compound	symmetry	case	functional	remark	result
Au2 Si2 Sr1	I4/mmm	crystal structure from r2SCAN	PBEsol + Boltzmann transport with a constant relaxation time	the same calculation in r2SCAN missed its lab check on Hall coefficients for a constant mean free path	ordinary weak-field Hall coefficient at 295 K (negative if electron-like) (field along a) 0.576 ×10⁻¹⁰ m³/C; ordinary weak-field Hall coefficient at 295 K (negative if electron-like) (field along c) -0.853 ×10⁻¹⁰ m³/C; ordinary weak-field Hall coefficient at 295 K (negative if electron-like) (averaged over directions) 0.099 ×10⁻¹⁰ m³/C
two-atom system of uncharged C and Sb in free space	-	spin treatment: unrestricted, state: lowest found	scalar-relativistic r2SCAN	-	expectation value of S² (1.1 Å apart) 0.76; expectation value of S² (1.2 Å apart) 0.76; expectation value of S² (1.3 Å apart) 0.76; expectation value of S² (1.4 Å apart) 0.77; expectation value of S² (1.5 Å apart) 0.78; expectation value of S² (1.6 Å apart) 0.79